Simulation summary

1. Ge substituting for one Si atom at a depth of 1.4 Å in Si-terminated NiSi2(111): rev-vdW-DF2 height of Ge above the clean surface's top atoms -1.42 Å, displacement of Ge from the lattice site 0.02 Å, distance from Ge to the nearest Ni 2.37 Å, distance from Ge to the nearest Si 2.69 Å, Bader charge of Ge 0.16 e, largest displacement of a host atom 0.06 Å
2. Ge substituting for one Cu atom at a depth of 1.0 Å in Al-terminated θ-CuAl2(001), optimized geometry has Ge off its nominal site: rev-vdW-DF2 height of Ge above the clean surface's top atoms 1.06 Å, displacement of Ge from the lattice site 2.04 Å, distance from Ge to the nearest Al 2.59 Å, Bader charge of Ge -1.40 e, largest displacement of a host atom 0.19 Å
3. Ni/Si-terminated NiSi(010) with one Si atom 3.3 Å below the surface replaced by Ge, indexed with b < a < c: rev-vdW-DF2 height of Ge above the clean surface's top atoms -3.28 Å, displacement of Ge from the lattice site 0.05 Å, distance from Ge to the nearest Ni 2.32 Å, distance from Ge to the nearest Si 2.72 Å, Bader charge of Ge 0.24 e, largest displacement of a host atom 0.09 Å